According to HSE, the Nᵢ–Hᵢ pair in GaN (charge +1, spin 1/2, about C1 symmetry, nucleus: Ga with 4 N at 1.89 to 1.97 Å, 2.74 Å from the atom with the most spin) (remark: the isotropic part lacks core polarization) has a principal ⁶⁹Ga hyperfine value (smallest in size) of 60.9 MHz, a principal ⁶⁹Ga hyperfine value (middle in size) of 61.4 MHz and a principal ⁶⁹Ga hyperfine value (largest in size) of 109 MHz.
According to ωB97X-D3(BJ), gaseous TaO(OH)⁻ (doublet, anion of: hydroxooxotantalum) has a harmonic wavenumber (mode 1 of 6 in ascending order) of 136 cm-1, a harmonic wavenumber (mode 2 of 6 in ascending order) of 221 cm-1, a harmonic wavenumber (mode 3 of 6 in ascending order) of 486 cm-1, a harmonic wavenumber (mode 4 of 6 in ascending order) of 601 cm-1, a harmonic wavenumber (mode 5 of 6 in ascending order) of 946 cm-1 and a harmonic wavenumber (mode 6 of 6 in ascending order) of 3959 cm-1.
According to RPA@PBEsol//r2SCAN+rVV10, Hf(NMe2)4 adsorbed on hydroxylated anatase TiO2(001), with 4.7 terminal OH per nm² (0.78 intact molecules per nm²) (remark: not checked against measurements; the real surface's reconstruction is left out; at best metastable, as a reacted form is lower in r2SCAN+rVV10) has an adsorption energy (negative if bound) of -1.88 eV.
At the r2SCAN+rVV10 level, an I atom (bonded to Hf) of intact adsorbed HfI4 on bare α-Al2O3(0001) (coverage 0.73 per nm²) (remark: at best metastable, as a reacted form is lower) shows a bond length I-Hf of 2.89 Å and a height above the adsorbate-free surface's top heavy atom of 2.9 Å.
According to transition-state theory on r2SCAN+rVV10, bis(diethylamino)silane adsorbed on a full inhibitor layer of butanethiol (bound by BuSH → C4H9* + S* + ½ H2; 2.7 per nm²), less one molecule per cell, on clean W(110) (1.48 nm² periodic slab model) (remark: not checked against measurements; with estimated vibrations) has a Arrhenius activation energy of molecular desorption (250 °C) of 3.12 eV, a log10 of the prefactor of molecular desorption in s⁻¹ (250 °C) of 20.5, a log10 of the rate constant of molecular desorption in s⁻¹ (150 °C) of -16.7, a log10 of the rate constant of molecular desorption in s⁻¹ (250 °C) of -9.6 and a log10 of the rate constant of molecular desorption in s⁻¹ (350 °C) of -4.8.
At the HSE06 on r2SCAN geometries level, a Zn atom (bonded to 5 O; to 4 O without the defect; 2.30 Å from the defect) at interstitial H (charge +1; as a hydroxyl; nearest metals Zn at 2.3 Å, Zn at 2.5 Å, Zn at 2.5 Å, In at 2.6 Å and Ga at 2.7 Å) in amorphous In-Ga-Zn oxide (In:Ga:Zn = 1:1:4) (remark: such values missed their lab check; a learned potential made the glass) shows a quadrupole coupling C_Q of ⁶⁷Zn of 14.2 MHz.
According to r2SCAN molecular dynamics, one impact of a neutral 25 eV Ar atom on (100) surface of silicon, initially bare with p(2×2) buckled dimers, after addition of 10.2 chlorine atoms per square nanometer (incident along the normal, aimed at a point 0.1 Å from the highest atom, which is Cl, on a line that passes 0.10 Å from Cl 1.0 Å above the top and 1.68 Å from Si at the top, slab at 0 K, depths below the host's highest atom, negative above it) (remark: one trajectory, not a mean) has a depth of the projectile (at 1.2 fs) of -4.70 Å, a depth of the projectile (at 7.1 fs) of -4.05 Å, a depth of the projectile (at 13.1 fs) of -3.40 Å, a depth of the projectile (at 19.5 fs) of -2.77 Å, a depth of the projectile (at 24.4 fs) of -2.40 Å and a depth of the projectile (at 46.1 fs) of -2.13 Å.
At the ωB97X-D3(BJ) level, gaseous InH3(py) (name: trihydrido(pyridine)indium) shows a zero-point energy of 2.986 eV.